[LDA] ZrGeSiS₆ in P2 (remark: doubtful): harmonic average of the effective mass of holes over crystal directions = 1.200 m_0
[TPSS] TeMoO₆ in I4/m (remark: doubtful): harmonic average of the effective mass of holes over crystal directions = 1.709 m_0
[RPBE] Sc₅AlN₆ in P2/m (remark: doubtful: the gap is so narrow that the bands may be inverted): harmonic average of the effective mass of holes over crystal directions = 0.354 m_0
[GGA-PBEsol] RuAs4 in P-1: harmonic average of the effective mass of holes over crystal directions = 0.545 m_0
[GGA-PBE] BaCaTi₂O₆ in P4/mmm (remark: doubtful): harmonic average of the effective mass of holes over crystal directions = 1.152 m_0
[GLLB-SC] Mg₂SnSiN₄ in I-4: harmonic average of the effective mass of holes over crystal directions = 1.106 m_0
[TASK] SrZnSn₂O₆ in R3, fixed ZnCdSn₂O₆ cell (remark: doubtful): harmonic average of the effective mass of holes over crystal directions = 1.812 m_0
[rSCAN] Tl₃SbTe₃ in R3m: harmonic average of the effective mass of holes over crystal directions = 0.674 m_0
[WC] MoSSe, freestanding sheet: harmonic average of the effective mass of holes over crystal directions = 0.662 m_0
[r²SCAN+rVV10] Ti₂SiGeN₄O₂ in P1: harmonic average of the effective mass of holes over crystal directions = 1.820 m_0
[LDA] In₃GaAlP₅ in R3m: harmonic average of the effective mass of holes over crystal directions = 0.194 m_0
[PBE+D3(BJ)] MgCdZnO₃ in P3m1, (11-20) biaxial strain, ε = +2%: harmonic average of the effective mass of holes over crystal directions = 1.086 m_0
[GGA-PBEsol] Ga₂Al₂SbPAs₂ in Aem2: harmonic average of the effective mass of holes over crystal directions = 0.163 m_0, energy relative to the ordered Fmm2 structure = 9.788 meV atom⁻¹
[GGA-PBE] GaAlN2 in Cm, -1% biaxial strain in the (001) plane: harmonic average of the effective mass of holes over crystal directions = 0.587 m_0, E_strain = 2.629 meV atom⁻¹, avg. in-plane stress (+ = tension) = -3.691 GPa
[GLLB-SC] GaAlO3 in R3c, +1.6% biaxial strain in the (0001) plane, other dimensions held: harmonic average of the effective mass of holes over crystal directions = 2.172 m_0
[PBEsol+U] ScBi₂FeO₆ in R3, (0001) biaxial strain, ε = -2%: harmonic average of the effective mass of holes over crystal directions = 1.440 m_0, largest single-site spin moment (m_max) = 4.185 μ_B, E_strain = 10.51 meV atom⁻¹, avg. in-plane stress (+ = tension) = -6.491 GPa
[GGA-PBEsol] Ge3Si3N8 in P3, +2% biaxial strain in the (11-20) plane: harmonic average of the effective mass of holes over crystal directions = 1.486 m_0, avg. in-plane stress (+ = tension) = 7.530 GPa
[GGA-PBE] InGa₃Al₂N₆ in Cm, (001) plane strained biaxially by +1.5%, remaining dimensions unchanged: harmonic average of the effective mass of holes over crystal directions = 0.547 m_0, E_strain = 6.615 meV atom⁻¹, avg. in-plane stress (+ = tension) = 5.852 GPa
[GGA-PBE] perovskite KZnF₃ in Pm-3m (remark: doubtful): harmonic average of the effective mass of holes over crystal directions = 1.264 m_0
[SCAN] Ta₂O₅ in Cmmm, (001) plane strained biaxially by +3%, remaining dimensions unchanged: harmonic average of the effective mass of holes over crystal directions = 2.304 m_0
[LAK] cubic In₂CdS₄: harmonic average of the effective mass of holes over crystal directions = 0.969 m_0; vs experiment: hole mass 0.3 m_e
[GLLB-SC] GaAl₂N₂P in P2₁, +2% [100] uniaxial strain (remark: doubtful): harmonic average of the effective mass of holes over crystal directions = 0.573 m_0
[LDA] MgCd₂Zn₃O₆ in Cm, (100) biaxial strain, ε = +1.2%: harmonic average of the effective mass of holes over crystal directions = 0.346 m_0
[GGA-PBEsol] Pb3HgSeTe3 in R3m (remark: doubtful): harmonic average of the effective mass of holes over crystal directions = 0.174 m_0
[GGA-PBEsol] In5Al2N7 in C2, -1.6% biaxial strain in the (001) plane: harmonic average of the effective mass of holes over crystal directions = 0.214 m_0, E_strain = 5.196 meV atom⁻¹, avg. in-plane stress (+ = tension) = -3.689 GPa
[GGA-PBE] BiGaO₃ in I4/mcm, fixed BiAlO₃ cell (remark: doubtful): harmonic average of the effective mass of holes over crystal directions = 1.571 m_0
[GGA-PBE] wurtzite MgO in P63mc: harmonic average of the effective mass of holes over crystal directions = 0.934 m_0
[r²SCAN+rVV10] ThTi₂O₆ in C2/c, [010] axis strained by +1%, remaining dimensions unchanged (remark: doubtful): harmonic average of the effective mass of holes over crystal directions = 2.313 m_0
[GGA-PBEsol] NaLiTaNbS6 in R3: harmonic average of the effective mass of holes over crystal directions = 1.020 m_0
[r²SCAN+rVV10] Mg₄HfTiO₈ in C2/m (remark: doubtful): harmonic average of the effective mass of holes over crystal directions = 1.829 m_0
[mBJ] HfZr₂SiO₈ in Pmmm, under 7.5 GPa: harmonic average of the effective mass of holes over crystal directions = 3.080 m_0
[GGA-PBE] Rb₄SnO₄ in P-1, [100] axis strained by +3%, remaining dimensions unchanged (remark: doubtful): harmonic average of the effective mass of holes over crystal directions = 3.431 m_0